Computed values

In5AlP3Sb3 [Cm], Te substituting for Sb (next to 4 In), 1 in 9 by r2SCAN+D3(BJ) (remark: doubtful) → energy of substitution -0.03 eV
beryllium diphosphide (BeP2) [C2/c, #15], Te-on-P substitution (TeP) (site 1 of 5), 1 in 16 by HSE06 → energy of substitution 2.03 eV
stannite Cu2HgSnSe4, Pb-on-Sn substitution (PbSn), 1 in 5 by HSE06 (remark: doubtful: it includes the strain energy of another functional's geometry) → energy of substitution 0.81 eV
WAl4 [P1, #1], Bi-on-W substitution (BiW) (11-fold site), 1 in 6 by TPSS (remark: doubtful: it includes the strain energy of another functional's geometry) → energy of substitution 3.36 eV
Co2Al5 [P6_3/mmc, #194], As-on-Co substitution (AsCo) (12-fold site), 1 in 8 by LDA (remark: doubtful: it includes the strain energy of another functional's geometry) → energy of substitution 3.10 eV
CuZnGaSe3 [Cm, #8], Cd-on-Zn substitution (CdZn), 1 in 6 by LDA (remark: doubtful: it includes the strain energy of another functional's geometry) → energy of substitution 0.43 eV
chalcopyrite silver aluminum ditelluride, Sn-on-Te substitution (SnTe), 1 in 16 by r²SCAN → energy of substitution 2.28 eV
CoPtGe2 [P21/m], Au substituting for Co, 1 in 8 by r2SCAN+rVV10 → energy of substitution 1.09 eV
K2LiSb [Cmcm, #63], Zn-on-Li substitution (ZnLi), 1 in 8 by SevenNet-l3i5 (machine-learned potential) → energy of substitution 0.19 eV
TaMo2 [I4/mmm, #139], Pb-on-Mo substitution (PbMo), 1 in 18 by r²SCAN (remark: doubtful) → energy of substitution 3.05 eV
CaSiN2 [Pna21], O substituting for N (site 1 of 2), 1 in 16 by HSE06 (remark: doubtful: it includes the strain energy of another functional's geometry) → energy of substitution -0.35 eV
thortveitite-type Sc2Ge2O7 [C2/m], Re substituting for Ge, 1 in 6 by r²SCAN (remark: doubtful: two programs disagree under PBEsol) → energy of substitution 3.19 eV